First-principles data

- zinc-blende AsGa [F4̄3m, no. 216], antisite Ga on the As sublattice complexed with antisite Ga on the As sublattice: hybrid DFT (HSE06) net spin moment (charge +2) 0 μB, net spin moment (charge -1) 1 μB, net spin moment (charge -2) 0 μB
- CuAu-I ordered InGaAs2 [P-4m2], Si on In's site next to Te on As's site, an ordered alloy: hybrid DFT (HSE06) net spin moment (charge +2) 0 μB
- hexagonal La₂O₃ [P3̄m1, no. 164], missing O atom complexed with H at an interstitial site: hybrid DFT (HSE06) (remark: another spin is within 0.1 eV) net spin moment (charge -2) 3 μB
- beta-Ga2O3 [C2/m], Li on Ga's site next to Zn on Ga's site: hybrid DFT (HSE06) net spin moment (charge 0) 1 μB, net spin moment (charge -1) 0 μB, net spin moment (charge -2) 1 μB, net spin moment (charge -3) 0 μB
- monoclinic HfO2 [P21/c], Sc on Hf's site next to Sr on Hf's site: hybrid DFT (HSE06) net spin moment (charge -3) 0 μB
- zinc-blende BN, Mg-on-B substitution complexed with a Mg-on-B substitution: hybrid DFT (HSE06) net spin moment (charge 0) 2 μB, net spin moment (charge -1) 1 μB, net spin moment (charge -2) 0 μB
- beta-N₄Si₃, Hf-on-Si substitution: hybrid DFT (HSE06) (remark: some electrons of Hf_Si(-2) may be the host's own) net spin moment (charge -2) 0 μB
- wurtzite OZn [P6₃mc, no. 186], Si-on-Zn substitution complexed with a Si-on-Zn substitution: hybrid DFT (HSE06) (remark: Si_Zn–Si_Zn(+4) may not be converged) net spin moment (charge +4) 0 μB
- diamond cubic Si [Fd-3m], Ge on Si's site next to S on Si's site: hybrid DFT (HSE06) net spin moment (charge +2) 0 μB, net spin moment (charge +1) 1 μB, net spin moment (charge 0) 0 μB
- 4H-CSi [P6₃mc, no. 186], N at an interstitial site complexed with N at an interstitial site: hybrid DFT (HSE06) (remark: the host may rearrange around N_i–N_i(+2)) net spin moment (charge +2) 0 μB
- 2H-AlN, Si-on-Al substitution complexed with an Y-on-Al substitution: hybrid DFT (HSE06) net spin moment (charge +1) 0 μB, net spin moment (charge 0) 1 μB, net spin moment (charge -1) 0 μB
- zinc-blende Si₀.₅Ge₀.₅, missing Ge atom complexed with F at an interstitial site, ordered arrangement of the alloy atoms: hybrid DFT (HSE06) (remark: v_Ge–F_i(+1) can rearrange into a lower defect; v_Ge–F_i can rearrange into a lower defect) net spin moment (charge +1) 0 μB
- cubic O₃Sc₂, oxygen divacancy: hybrid DFT (HSE06) net spin moment (charge +4) 0 μB, net spin moment (charge +3) 1 μB, net spin moment (charge +2) 0 μB, net spin moment (charge +1) 1 μB, net spin moment (charge 0) 0 μB, net spin moment (charge -1) 1 μB
- HfO₄Si [I4₁/amd, no. 141], missing Hf atom: hybrid DFT (HSE06) (remark: the host may rearrange around v_Hf(+2)) net spin moment (charge +2) 2 μB
- sinoite (N₂OSi₂), Al-on-Si substitution complexed with H at an interstitial site: hybrid DFT (HSE06) net spin moment (charge +1) 1 μB, net spin moment (charge 0) 0 μB, net spin moment (charge -2) 0 μB
- HfZrO4 [Pc], vacancy of Zr next to interstitial H, an ordered alloy: hybrid DFT (HSE06) (remark: the host may rearrange around v_Zr–H_i(0)) net spin moment (charge 0) 1 μB